DFT results

compound, space group, system, theory, remark, result
Ca2Cu4SiAs3, P-4m2, -, BEEF-vdW, -, electronic density of states near the Fermi level (within about 0.4 eV) 0.292 states/eV per atom
Ti4BiN2S, #187, "neutral Ti antisite on the Bi site (Ti_Bi), supercell size: 32 atoms", MS0, -, electronic density of states near the Fermi level (within about 0.4 eV) 0.517 states/eV per atom
Ta5Nb2Co6(10-11), #166, film thickness 12.6 Å, HSE, -, E_vac − E_F 4.1 eV
LaAt3, #63, -, r2SCAN+D3(BJ), -, volume 43 Å³/atom
ZrV3Mo2N6, #156, "neutral vacant vanadium site (Va_V) (site 2 of 3), supercell size: 48 atoms", PBEsol+DMFT, -, largest lasting magnetic moment of any d shell in the paramagnetic regime 0.412 μB; largest equal-time local magnetic moment of any d shell 1.735 μB
IrPt(001), #141, film thickness 3.9 Å, LDA, doubtful, electronic density of states near the Fermi level (within about 0.2 eV) 1.594 states/eV per atom
LuSc3CS3, #38, -, r²SCAN, -, electronic density of states near the Fermi level (within about 0.4 eV) 0.304 states/eV per atom; mixing energy relative to Sc4CS3 and Lu4CS3 in the Cmmm structure -2.718 meV per atom
InRhO3, Pnma, "(001) surface, 10.5 Å film", HSE, -, computed band gap E_g 2.0 eV